DFT results

Ta₂ScLuO₈ [I4̄m2] by DFT-HSE06 => lowest optical phonon at the zone centre (negative if imaginary) -38.23 cm⁻¹
Cd₄Mg₂TeSSe₄ [C2/m], under biaxial strain of -2.25% in the (001) plane by N12 => energy relative to the unstrained cell 8.527 meV/atom, mean in-plane stress, positive in tension -2.623 GPa
Na₄H₂O₂BrCl [Pm], uniaxial strain ∥ [010]: -3% by DFT-HSE06 (remark: without LO-TO splitting) => highest zone-center phonon 3819 cm-1
HfFeGa5 [P4/mmm] by LDA (VWN) => density of states within about 0.2 eV of the Fermi level 0.385 states/eV per atom
Hg4ZnS4Se [R3m] by MACE-MPA-0 (machine-learned potential) => volume 26.4 Å³/atom
zinc silicon nitride [I4̄2d], under biaxial strain of +0.5% in the (001) plane by HSE06+BSE => refractive index at 589 nm with excitons 2.339 [measured: ZnSiN2 (Pna21): refractive index = 2.179 (film, at 676.4 nm, in the basal plane, TE min guided mode, assumed to be n_x)]
Ga₂SSe₂ [Imm2] by PET-OMat-S (machine-learned potential) => bulk modulus 25 GPa
Be₂PN₃ [Cmc2₁], at a pressure of 2.5 GPa by DFT-PBEsol => volume 7.7 Å³/atom
CdTi₂ [I4/mmm] by DFT-r2SCAN (remark: without LO-TO splitting) => highest zone-center phonon 277 cm-1
CoTa₄Si [I422] by DFT (LDA) => density of states within about 0.2 eV of the Fermi level 0.883 states/eV per atom
GaNiY₂ [P4/mmm] by MACE-MPA-0 (machine-learned potential) => bulk modulus 69 GPa
Co₂La₂I [P6̄m2] by DFT-PBEsol => bulk modulus 65 GPa